Calculated properties

r2SCAN+rVV10 predicts that NpTlBr4 (C2/c) has a calculated energy gap of 1.7 eV.

r2SCAN meta-GGA predicts that Mg3Zn2Ga9 (Immm) has a calculated energy gap of 0.0 eV.

r2SCAN meta-GGA predicts that ZrAgKS3 (P21/m) has a calculated energy gap of 1.1 eV.

HSE06 hybrid DFT predicts that TiCuAgTe3 (C2/m) has a calculated energy gap of 0.5 eV.